## regular Hf-O bond near the interface of monoclinic HfO2(001) on amorphous SiO2, 0.3 Å into the monoclinic HfO2 from interface 1, total charge 0, reaction: Hf-O + H2O → Hf-OH + H-O
DFT-r2SCAN results
remark: one path at one site in one model; only H's modes are counted; not checked against measurements
forward-barrier shift from zero-point motion with hydrogen: -0.156 eV
ΔZPE of the forward barrier for D: -0.110 eV
zero-point vibrational energy correction to the reverse activation barrier, ordinary hydrogen (¹H): -0.136 eV
zero-point contribution to the barrier of the back reaction with deuterium: -0.096 eV
ΔE_ZPE (reaction, H): -0.020 eV
ΔZPE of reaction for D: -0.014 eV

## regular Ga–O bond near the interface between amorphous InGa3Zn2O8 and amorphous HfO2 on top of it, 2.2 Å into the amorphous InGa3Zn2O8 from interface 1, total charge 0, reaction: Ga-O + H2 → Ga-H + H-O
DFT-r2SCAN results
remark: one path at one site in one model; the bonds that change differ from those named; only H's modes are counted; not checked against measurements
forward-barrier shift from zero-point motion with hydrogen: -0.038 eV
ΔZPE of the forward barrier for D: -0.027 eV
zero-point vibrational energy correction to the reverse activation barrier, ordinary hydrogen (¹H): -0.156 eV
zero-point contribution to the barrier of the back reaction with deuterium: -0.110 eV
ΔE_ZPE (reaction, H): 0.118 eV
ΔZPE of reaction for D: 0.084 eV

## Si DB backed by three Si atoms near the Si(001)/Al2O3 interface, 0.5 Å into the Si from interface 2, the lower (001) face of Si against Al2O3, total charge 0, reaction: Si• + H2 → Si-H + H
DFT-r2SCAN results
remark: one path at one site in one model; the released atom ends up bonded, not free; only H's modes are counted; the same calculation in HSE06 missed its lab check
forward-barrier shift from zero-point motion with hydrogen: -0.148 eV
ΔZPE of the forward barrier for D: -0.105 eV
zero-point vibrational energy correction to the reverse activation barrier, ordinary hydrogen (¹H): -0.175 eV
zero-point contribution to the barrier of the back reaction with deuterium: -0.124 eV
ΔE_ZPE (reaction, H): 0.027 eV
ΔZPE of reaction for D: 0.019 eV

## a regular In-O bond near the interface of amorphous SiO2 on amorphous InGaZnO4, 1.8 Å into the amorphous InGaZnO4 from interface 1, total charge 0, reaction: among the atoms of In-O + HF, a step that breaks In-O, In-O, Zn-O, Zn-F, Zn-O and O-H and forms In-O, In-F, Zn-O, Zn-O and O-H
DFT-r2SCAN results
remark: one path at one site in one model; a more direct path may be much lower; may include a change elsewhere in the stack; only H's modes are counted; not checked against measurements
forward-barrier shift from zero-point motion with hydrogen: -0.055 eV
ΔZPE of the forward barrier for D: -0.039 eV
zero-point vibrational energy correction to the reverse activation barrier, ordinary hydrogen (¹H): -0.063 eV
zero-point contribution to the barrier of the back reaction with deuterium: -0.044 eV
ΔE_ZPE (reaction, H): 0.008 eV
ΔZPE of reaction for D: 0.005 eV